DFT results

Q: What does PET-OMat-S (machine-learned potential) give for orthorhombic ZrTi<sub>2</sub>TaVN<sub>5</sub> (space group No. 44) (remark: doubtful: the cell and its end members may not have kept one structure)?
A: The energy of mixing from ZrTi2V2N5 and ZrTi2Ta2N5 in the Immm structure is -9.835 meV/atom.